Calculated properties

* CsRb2Au3SbAs [R3m]: PBEsol hole effective mass mh* harmonically averaged over directions 0.499 mₑ, modulus of rigidity (Hill average) 8.83 GPa, E_Hill 23.12 GPa, ω_max(Γ) of the simulation cell 218.7 cm^-1, alloy formation enthalpy from the R-3m parent compounds CsRb2Au3As2 and CsRb2Au3Sb2 2.722 meV atom⁻¹, Poisson's ratio from the Hill-averaged bulk and shear moduli 0.309
* rhombohedral B1 Cl2 Cs1 O3 Zn2 [R32]: PBEsol+D3 hole effective mass mh* harmonically averaged over directions 2.207 mₑ, modulus of rigidity (Hill average) 11.53 GPa, E_Hill 31.34 GPa, C11 96.94 GPa, C12 45.88 GPa, C13 25.61 GPa
* triclinic P1 Se4 Y1 [P-1], 2D slab, 2-layer slab: r2SCAN+D3(BJ)-ATM (remark: doubtful) hole effective mass mh* harmonically averaged over directions 1.812 mₑ
* tetragonal ordered Sr0.75Ca0.25S [P4/mmm]: PBEsol hole effective mass mh* harmonically averaged over directions 0.496 mₑ, modulus of rigidity (Hill average) 35.88 GPa, E_Hill 88.37 GPa, C11 99.83 GPa, C12 45.11 GPa
* triclinic F4 Ge1 Mg1 [P1]: HSEsol (remark: doubtful) hole effective mass mh* harmonically averaged over directions 2.963 mₑ
* monoclinic ordered K0.5Na0.5TlO [Cm]: r2SCAN hole effective mass mh* harmonically averaged over directions 1.514 mₑ
* Li2ScSbS4 [P2/m]: TM hole effective mass mh* harmonically averaged over directions 0.303 mₑ
* Sc2AsPO8 [Amm2]: PBEsol (remark: doubtful) hole effective mass mh* harmonically averaged over directions 3.446 mₑ
* tetragonal Rb1 Sb1 Sr1 [P4/nmm]: LDA (remark: doubtful) hole effective mass mh* harmonically averaged over directions 0.881 mₑ
* GaS2 [P-1]: vdW-DF-cx (remark: doubtful) hole effective mass mh* harmonically averaged over directions 2.676 mₑ
* cubic Al1 Cs1 H6 K1 Li1 [F-43m]: AM05 hole effective mass mh* harmonically averaged over directions 0.667 mₑ, modulus of rigidity (Hill average) 16.92 GPa, E_Hill 41.93 GPa, ω_max(Γ) of the simulation cell 1377 cm^-1, Poisson's ratio from the Hill-averaged bulk and shear moduli 0.239, longitudinal wave velocity of the polycrystalline aggregate 4.330 km/s
* monoclinic ordered Sr0.5Ca0.5Mg2O3 [C2/m]: r2SCAN+rVV10 hole effective mass mh* harmonically averaged over directions 0.925 mₑ
* ZrOTe [P4/nmm], sheet, 1 layer: rVV10 hole effective mass mh* harmonically averaged over directions 0.335 mₑ
* tetragonal Al1 Pt2 Sb1 Ti2 [I-42d]: r2SCAN (remark: doubtful) hole effective mass mh* harmonically averaged over directions 0.994 mₑ
* monoclinic Al2 As5 Ga3 In1 P1 [Cm]: TPSS hole effective mass mh* harmonically averaged over directions 0.147 mₑ
* monoclinic Ga1 In1 Se3 [C2/m], 2D slab, 1 monolayer: rVV10 hole effective mass mh* harmonically averaged over directions 1.344 mₑ
* tetragonal Bi2 Mg1 Ni2 Zr1 [I-42d]: r2SCAN (remark: doubtful: the gap is so narrow that the bands may be inverted) hole effective mass mh* harmonically averaged over directions 0.221 mₑ
* tetragonal F1 H5 Rb2 Si1 [I4mm]: revTPSS hole effective mass mh* harmonically averaged over directions 1.815 mₑ
* ZnHg3S4 [P63mc]: r2SCAN hole effective mass mh* harmonically averaged over directions 0.157 mₑ, alloy formation enthalpy from the P63mc parent compounds ZnS and HgS 8.59 meV atom⁻¹
* monoclinic ordered AgAlS0.5Te1.5 [C2]: rMS-RPBEl hole effective mass mh* harmonically averaged over directions 0.340 mₑ
* CsLiMoO4 [P63]: TASK (remark: doubtful) hole effective mass mh* harmonically averaged over directions 6.059 mₑ
* monoclinic ordered Cs0.5Rb0.5KPtTe2 [C2]: r2SCAN (remark: doubtful) hole effective mass mh* harmonically averaged over directions 0.933 mₑ
* In2S5 [C2/m]: r2SCAN+D3(BJ) (remark: doubtful) hole effective mass mh* harmonically averaged over directions 1.478 mₑ
* KMgSbBr4Cl2 [C2]: WC (remark: doubtful) hole effective mass mh* harmonically averaged over directions 3.150 mₑ
* orthorhombic Ag1 Ga1 O1 S1 [I2_12_12_1]: r2SCAN hole effective mass mh* harmonically averaged over directions 0.614 mₑ, alloy formation enthalpy from the I-42d parent compounds AgGaS2 and AgGaO2 16.43 meV atom⁻¹
* monoclinic ordered Al0.125In0.875Se [Cm]: rev-vdW-DF2 hole effective mass mh* harmonically averaged over directions 0.131 mₑ, alloy formation enthalpy from the P63/mmc parent compounds InSe and AlSe 3.262 meV atom⁻¹
* monoclinic La2 O7 Ti2 [C2/m]: PBEsol (remark: doubtful) hole effective mass mh* harmonically averaged over directions 1.553 mₑ
* tetragonal Au2 Ba5 O8 [I4/mmm]: r2SCAN hole effective mass mh* harmonically averaged over directions 1.958 mₑ
* monoclinic Ag1 Cr1 P2 S6 [P2/c], 2D slab, 2-layer slab: r2SCAN+rVV10 (remark: not the ground state; doubtful) hole effective mass mh* harmonically averaged over directions 5.157 mₑ
* rhombohedral ordered ZnSe0.6Te0.4 [R3m]: vdW-DF hole effective mass mh* harmonically averaged over directions 0.258 mₑ
* trigonal Hf2 S3 Se3 Zr1 [P31m], 2D slab, 1 monolayer: rev-vdW-DF2 hole effective mass mh* harmonically averaged over directions 0.207 mₑ
* monoclinic Bi3 In1 Sb2 Te9 [Cm], 2D slab, 2-layer slab: r2SCAN+D3(BJ) hole effective mass mh* harmonically averaged over directions 1.113 mₑ